DFT results

[r2SCAN+rVV10] amorphous TiO2 with 4.1 OH per nm², HfCl4 adsorbed on a full inhibitor layer of 3-hexyne (bound by hexyne + H* → C6H11*; 2.7 per nm²), 1.46 nm² cell (remark: one patch of a glass that a learned potential made): shortest distance from the molecule's Cl to the surface's Ti = 2.56 Å, shortest distance from the molecule's Hf to the surface's O = 2.15 Å, h(Hf) of the precursor above the uppermost heavy atom of the unperturbed layer = -2.5 Å, Bader charge of the adsorbate = -0.09 e
[r2SCAN+rVV10] bare C54-TiSi2(001) slab, MoCl5 adsorbed on a full inhibitor layer of pyridine (bound by pyridine → C5H4N* + H*; 3.8 per nm²), in-plane cell area 1.57 nm² (remark: the slab has a lower form): shortest distance from the molecule's Cl to the surface's Ti = 2.64 Å, h(Mo) of the precursor above the uppermost heavy atom of the unperturbed layer = 0.0 Å, Bader charge of the adsorbate = -1.43 e
[r2SCAN+rVV10] bare TiC(100) surface, HfCl4 adsorbed on a full inhibitor layer of butanethiol (bound by BuSH → C4H9S* + H*; 2.5 per nm²), less one molecule per cell,, in-plane cell area 1.21 nm²: shortest distance from the molecule's Cl to the surface's Ti = 2.72 Å, shortest distance from the molecule's Hf to the surface's C = 2.08 Å, h(Hf) of the precursor above the uppermost heavy atom of the unperturbed layer = -1.9 Å, Bader charge of the adsorbate = -0.54 e
[r2SCAN+rVV10] bare TiN(100) surface, MoCl5 adsorbed on a full inhibitor layer of bis(dimethylamino)dimethylsilane (bound by SiMe2(NMe2)2 → SiC4H12N* + C2H6N*; 1.1 per nm²), in-plane cell area 1.78 nm²: shortest distance from the molecule's Cl to the surface's Ti = 2.50 Å, h(Mo) of the precursor above the uppermost heavy atom of the unperturbed layer = 1.2 Å, Bader charge of the adsorbate = -1.59 e